First-principles data

When a surface Rh atom (bonded to H and 9 Rh; level with the adsorbate-free surface's top heavy atom; one of 6 alike) beside reacted SiH4 (split into SiH (on Rh) and 3 × H (on Rh)) on Rh(111) (clean surface) (surface coverage 1.01 nm⁻²) is calculated with r²SCAN on r²SCAN+rVV10 geometries (remark: other products may be lower), the Bader effective charge of rhodium in the ground state is 0.00 e and the final-state Bader charge of Rh, including the core-hole charge is -0.12 e.
When an Rh atom adsorbed on divacancy-defective free-standing graphene (relaxed adsorption geometry) is calculated with r²SCAN+rVV10, the Bader charge on the Rh atom is 0.57 e, the Rh magnetic moment (Hirshfeld) is 0.57 μB, the total spin moment M_tot is 1 μB and the shortest Rh–C distance d_min is 2.02 Å.
When one Rh atom on free-standing monolayer h-BN with a four-atom hole (one N and its three neighbours) whose 6 rim atoms each carry one H (where it lands) is calculated with r²SCAN+rVV10, the Bader charge on the Rh atom is 0.08 e, the Rh magnetic moment (Hirshfeld) is 0.90 μB, the total spin moment M_tot is 1 μB, the shortest Rh–N distance d_min is 2.14 Å and the shortest Rh–B distance d_min is 2.21 Å.